First-principles data

According to r²SCAN+U, murdochite-type Ni6MnO8 has a max. atomic moment of 2.66 μ_B and an energetic preference for ferromagnetism over the lowest-lying alternative ordering of -93.3 meV per magnetic atom.
According to r2SCAN, orthorhombic Mn4FeCo3 (Immm) has a max. atomic moment of 3.27 μ_B, a saturation magnetic polarisation J_s of 0.00 T, a magnitude of the spin polarization at the Fermi level of 0.00 % and an energetic preference for ferromagnetism over the lowest-lying alternative ordering of -126 meV per magnetic atom.
At the r2SCAN level, tetragonal Ti5Fe3 (P4/mmm) (remark: the magnetic order is undecided) shows a max. atomic moment of 0.64 μ_B, a saturation magnetic polarisation J_s of 0.04 T, a magnitude of the spin polarization at the Fermi level of 9.2 % and an energetic preference for ferromagnetism over the lowest-lying alternative ordering of 1 meV per magnetic atom.
At the r2SCAN level, cubic Ca2Ru2O7 (Fd-3m) shows a max. atomic moment of 1.37 μ_B, a saturation magnetic polarisation J_s of 0.00 T and an energetic preference for ferromagnetism over the lowest-lying alternative ordering of -134 meV per magnetic atom.
At the r2SCAN level, orthorhombic CuCrTeO6 (Pnn2) shows a max. atomic moment of 2.15 μ_B, a saturation magnetic polarisation J_s of 0.13 T and an energetic preference for ferromagnetism over the lowest-lying alternative ordering of -93 meV per magnetic atom.
According to r²SCAN+U+rVV10, Ca3Mo2O7 (Cc) has a max. atomic moment of 1.04 μ_B, a saturation magnetic polarisation J_s of 0.00 T and an energetic preference for ferromagnetism over the lowest-lying alternative ordering of -41 meV per magnetic atom.
At the r2SCAN level, LiNi2Ir (Cmmm) shows a max. atomic moment of 0.46 μ_B, a saturation magnetic polarisation J_s of 0.27 T, a magnitude of the spin polarization at the Fermi level of 31 % and an energetic preference for ferromagnetism over the lowest-lying alternative ordering of 10 meV per magnetic atom.
At the r2SCAN level, Mn2Fe21B6 (Fm-3m) (remark: the magnetic order is undecided) shows a max. atomic moment of 3.81 μ_B, a saturation magnetic polarisation J_s of 1.61 T, a magnitude of the spin polarization at the Fermi level of 29 % and an energetic preference for ferromagnetism over the lowest-lying alternative ordering of -11 meV per magnetic atom.